{"formula": "Sr2ZnGeN", "sg": "P-1", "xc": "GGA-PBEsol", "DOS within ~0.4 eV of EF [states/eV per atom]": 0.519}
{"formula": "Nb13Rh3", "sg": "Amm2", "case": "neutral Nb vacancy (site 7 of 7), 32-atom cell", "xc": "HSE06 hybrid DFT", "DOS within ~0.4 eV of EF [states/eV per atom]": 0.693}
{"formula": "Nb3W3Mo", "sg": "Cm", "case": "Bi_W (site 1 of 3), substitution level 1/12", "xc": "GGA-PBEsol", "DOS within ~0.4 eV of EF [states/eV per atom]": 0.670}
{"formula": "CoNiCu2", "sg": "P-6m2", "case": "Al_Ni, substitution level 1/9", "xc": "GGA-PBEsol", "DOS within ~0.4 eV of EF [states/eV per atom]": 0.961, "spin polarization near the Fermi level [%]": -41.79, "total spin magnetic moment of the cell [Bohr magnetons]": 14.53, "largest single-site spin moment (m_max) [Bohr magnetons]": 1.585}
{"formula": "Pt7Cu2", "sg": "P-31m", "xc": "GGA-PBEsol", "DOS within ~0.4 eV of EF [states/eV per atom]": 1.099}
{"formula": "Hf4Cr2CN5", "sg": "P-3m1", "xc": "optB86b-vdW", "DOS within ~0.4 eV of EF [states/eV per atom]": 0.315, "spin polarization near the Fermi level [%]": -1.42, "largest single-site spin moment (m_max) [Bohr magnetons]": 2.258}
{"formula": "SrPdSb", "sg": "P6_3/mmc", "case": "Pb_Sb, substitution level 1/8", "xc": "GGA-PBEsol", "DOS within ~0.4 eV of EF [states/eV per atom]": 0.673}
{"formula": "CaIrAlGa5", "sg": "P4mm", "xc": "DFT-LDA", "DOS within ~0.4 eV of EF [states/eV per atom]": 0.347}
{"formula": "BaPtAl6", "sg": "P4/mmm", "case": "Pt_i (q = 0), 32-atom host supercell", "xc": "mTASK", "DOS within ~0.4 eV of EF [states/eV per atom]": 0.240}
{"formula": "ScFeCo2C", "sg": "P4/mmm", "case": "V_Co (q = 0), 30-atom host supercell", "xc": "DFT-LDA", "DOS within ~0.4 eV of EF [states/eV per atom]": 0.865, "spin polarization near the Fermi level [%]": -21.77, "total spin magnetic moment of the cell [Bohr magnetons]": 4.969, "largest single-site spin moment (m_max) [Bohr magnetons]": 0.646}
{"formula": "V2NiSi2", "sg": "C2/m", "case": "Fe_Ni, substitution level 1/6", "xc": "r2SCAN meta-GGA", "DOS within ~0.4 eV of EF [states/eV per atom]": 0.639}
{"formula": "SnGe4Si", "sg": "Pm", "case": "Sb_Sn (next to 3 Ge and 1 Si), substitution level 1/4", "xc": "rev-vdW-DF2", "DOS within ~0.4 eV of EF [states/eV per atom]": 0.184}
{"formula": "NbS", "sg": "P-3m1", "case": "Pd substituting for Nb, 1 in 18", "xc": "GGA-PBEsol", "DOS within ~0.4 eV of EF [states/eV per atom]": 0.558}
{"formula": "Ta2W2Mo3P7", "sg": "P3m1", "case": "Mo_P (q = 0) (site 4 of 7), 56-atom host supercell", "xc": "GAM", "DOS within ~0.4 eV of EF [states/eV per atom]": 0.377}
{"formula": "Ni3CuAl4", "sg": "Im-3m", "xc": "GGA-PBEsol", "DOS within ~0.4 eV of EF [states/eV per atom]": 0.347}
{"formula": "NbCrPt6", "sg": "P4/mmm", "case": "neutral Nb vacancy, 32-atom cell", "xc": "HSE06 hybrid DFT", "DOS within ~0.4 eV of EF [states/eV per atom]": 0.570, "spin polarization near the Fermi level [%]": 12.71, "largest single-site spin moment (m_max) [Bohr magnetons]": 3.560}
{"formula": "Sr2Pt3AuGa4", "sg": "C222", "case": "Al_Ga (site 1 of 3), substitution level 1/12", "xc": "GGA-PBEsol", "DOS within ~0.4 eV of EF [states/eV per atom]": 0.493}
{"formula": "BaRu2Ge2", "sg": "Fddd", "case": "neutral Ge vacancy, 30-atom cell", "xc": "GGA-PBEsol", "DOS within ~0.4 eV of EF [states/eV per atom]": 0.490}
{"formula": "In3Se2", "sg": "Fdd2", "case": "In_Se (q = 0), 30-atom host supercell", "xc": "HISS", "DOS within ~0.4 eV of EF [states/eV per atom]": 0.216}
{"formula": "Hf2ZrNbS8", "sg": "Pm", "case": "V_S (q = 0) (site 1 of 8), 24-atom host supercell", "xc": "r2SCAN+D3(BJ)", "DOS within ~0.4 eV of EF [states/eV per atom]": 0.358}
{"formula": "W2MoSiC4", "sg": "P3m1", "case": "Si_Mo (q = 0), 32-atom host supercell", "xc": "r2SCAN meta-GGA", "DOS within ~0.4 eV of EF [states/eV per atom]": 0.456}
{"formula": "La3Cu4P4", "sg": "Immm", "xc": "HSE06 hybrid DFT", "DOS within ~0.4 eV of EF [states/eV per atom]": 0.295}
{"formula": "HfZr3Ti2Ni2", "sg": "I4mm", "xc": "GGA-PBEsol", "DOS within ~0.4 eV of EF [states/eV per atom]": 1.055, "formation energy referenced to the P4/mmm phases of Hf2TiNi and Zr2TiNi [meV atom⁻¹]": -0.237}
{"formula": "CaPt4Ga6", "sg": "P-6m2", "case": "Si_Ga (5-fold site), substitution level 1/18", "xc": "HSE06 hybrid DFT", "DOS within ~0.4 eV of EF [states/eV per atom]": 0.299}